{"formula": "initially unpassivated aluminum (100) surface with fluorine adsorbed to an areal density of 6.3 atoms/nm²", "case": "reaction F(g) → F(surface), A = 1.27 nm² per surface cell", "xc": "r²SCAN+rVV10", "remark": "this method missed its lab check; a rebuilt layer, which a real surface needn't reach", "mean reaction energy (from zero up to this coverage) [eV]": -5.63}
{"formula": "initially unpassivated copper (111) surface with nitrogen adsorbed to an areal density of 1.5 atoms/nm²", "case": "reaction NH3(g) → N(surface) + 3/2 H2(g), A = 0.66 nm² per surface cell", "xc": "r²SCAN+rVV10", "remark": "this method missed its lab check", "mean reaction energy (from zero up to this coverage) [eV]": 2.21}